First-principles data

cubic Ta$_{2}$MoIn (Fm$\bar{3}$m, no. 225); DFT-PBEsol; calculated density 13.50 g/cm^3; average nearest-neighbor distance ⟨d$_{NN}$⟩ 2.839 angstrom; lattice parameter a 6.555 angstrom; average distance from the In site to its 8 nearest neighbors 2.839 angstrom
monoclinic CuNbO$_{3}$ (C2/m, no. 12); SevenNet-0 (machine-learned potential); mean atomic volume 16 Å³ per atom
hafnium disulfide, two-dimensional structure, biaxial in-plane strain ε = +1.5%; DFT-HSE06; calculated smallest valence-to-conduction band gap at the same k-point 3.021 eV
tetragonal CaBi$_{2}$O$_{6}$ (P4$_{2}$/mnm, no. 136); MACE-MPA-0 (machine-learned potential); Hill shear modulus 43.55 GPa; E$_{Hill}$ 113.4 GPa; single-crystal elastic constant C11 121.4 GPa; single-crystal elastic constant C12 78.51 GPa; single-crystal elastic constant C13 69.65 GPa; single-crystal elastic constant C33 191.5 GPa
VWSe$_{4}$, two-dimensional structure, in the unit cell of NbWSe$_{4}$; WC; E$_{vac}$ − E$_{F}$ 5.4 eV
orthorhombic MgZnO$_{2}$ (Pmn2$_{1}$, no. 31), under uniaxial strain of -0.8% in the [001] direction; r2SCAN+rVV10; total energy per atom referenced to zero strain 0.240 meV per atom; uniaxial normal stress (compression negative) -0.853 GPa
rhombohedral WHfCAl (R3m, no. 160); MACE-MPA-0 (machine-learned potential); formation energy per atom -0.4 eV per atom
cubic Pr$_{2}$NiTiO$_{6}$ (Fm$\bar{3}$m, no. 225), at a pressure of 8 GPa; DFT-r2SCAN; density of states at the Fermi energy 1.895 states/eV per atom; spin polarisation near the Fermi level 100 %; largest single-site spin moment (m$_{max}$) 2.031 Bohr magnetons
MoSnS4 (Cmmm); DFT-PBEsol; calculated density 4.564 g/cm^3; average nearest-neighbor distance ⟨d$_{NN}$⟩ 2.404 angstrom; lattice parameter a 7.975 angstrom; b 8.067 angstrom; c-axis lattice parameter 3.878 angstrom; average distance from the Mo site to its 6 nearest neighbors 2.386 angstrom
cubic cesium manganese fluoride (Pm$\bar{3}$m, no. 221), in the unit cell of CsTiF$_{3}$; DFT (LDA); net magnetization 1.0 μB per atom
trigonal Al$_{2}$AsP (P3m1, no. 156); DFT-PBE; formation energy per atom -0.5 eV per atom
tetragonal La$_{2}$TiGaO$_{6}$ (P4/mmm, no. 123); DFT-r2SCAN; density of states within about 0.2 eV of the Fermi energy 0.268 states/eV per atom; spin polarisation near the Fermi level 63.78 %; largest single-site spin moment (m$_{max}$) 0.492 Bohr magnetons